DFT results

We ran r²SCAN+D3(BJ) on trigonal Sn3PtS6Se2 (space group P3m1) (+2.4% axial strain along [11-20] at fixed cross-section) and found that its computed band gap is 0.35 eV.
When orthorhombic K2NaLiZn2Se4 (space group C222) is calculated with HSE06 hybrid DFT, the formation energy is -1.11 eV/atom.
When tetragonal cadmium selenide CdSe (space group P4_2/mnm) (using the CdS cell parameters) is calculated with HSE06 hybrid DFT, the computed band gap is 2.03 eV. Experiment gives unstrained CdSe (hexagonal, P63mc) a band gap of 1.7 eV.
We ran PET-MAD-S 1.6 (machine-learned potential) on monoclinic PbGe3O8 (space group P2/m) and found that its bulk modulus is 207 GPa.